With r2SCAN+rVV10, we obtain for Sr3Mg2As4 (C2/m, No. 12) a mean Bader charge (Sr) of 1.42 e, a mean Bader charge (Mg) of 1.57 e and a mean Bader charge (As) of -1.85 e. With DFT (r2SCAN), we obtain for CaLaPd4Si4 (P4/mmm) a permittivity at 633 nm (ε1) of -7.1 and a permittivity at 633 nm (ε2) of 8.9.